Computed values

OFR2 predicts that trigonal AuAgCo$_{2}$In$_{2}$ (P3m1, No. 156) has a density of states N(E) averaged over approximately E$_{F}$ ± 0.2 eV of 0.765 states/eV per atom, a spin polarisation near the Fermi level of -53.48 % and a largest local magnetic moment (spin contribution) of 1.550 μB.
HSE06 hybrid DFT gives UBC (Cmcm) (+1.6% biaxial strain in the (001) plane) a density of states N(E) averaged over approximately E$_{F}$ ± 0.2 eV of 0.565 states/eV per atom, an E$_{strain}$ of 9.605 meV per atom and a half-trace of the in-plane stress tensor (compression negative) of 8.369 GPa.